Simulation summary

- α-cristobalite SiO2(101) with 4.9 Cl per nm², etch step (*O)SiCl3 + HCl(g) → *OH + SiCl4(g) (HCl breaking the last Si-O back bond; once the site has reacted with 2 HCl), 1.63 nm² cell: transition-state theory on HSE06-D3(BJ)//r2SCAN+rVV10 with a ωB97M-V cluster correction (remark: r2SCAN+rVV10 missed its lab check on barriers) log10(r/s⁻¹) for barrier crossing per vacant site from the gas at 1 Torr and 25 °C -20.9, log10(r/s⁻¹) for barrier crossing per vacant site from the gas at 1 Torr and 250 °C -11.1, log10(r/s⁻¹) for barrier crossing per vacant site from the gas at 1 Torr and 600 °C -5.8, base-10 logarithm of the first-order rate constant in s⁻¹ for reaction of the adsorbed reactant at 25 °C -15.4, base-10 logarithm of the first-order rate constant in s⁻¹ for reaction of the adsorbed reactant at 250 °C -4.3